Calculated properties

compound & system & theory & remark & log₁₀(k/s⁻¹) for barrier crossing at 100 °C & log₁₀(k/s⁻¹) for barrier crossing at 200 °C & log₁₀(k/s⁻¹) for barrier crossing at 300 °C & log₁₀(k/s⁻¹) for barrier crossing at 400 °C \\
\hline
OH-functionalized amorphous SiO$_2$ (4.1 groups/nm²) & reaction O-H* + O-Ti(C5H5)(NMe2)2* → (O)2Ti(C5H5)(NMe2)* + HNMe2 (later ligand exchange; following O-H* + TiCp(NMe2)3 → O-Ti(C5H5)(NMe2)2* + HNMe2; the grafted Ti is bonded to one O of the surface), computational cell spanning 1.45 nm^2 & transition-state theory on RPBE//r2SCAN+rVV10 & r2SCAN+rVV10 missed its lab check on barriers; one patch of a glass that a learned potential made & 8.0 & 9.0 & 9.6 & 10.1 \\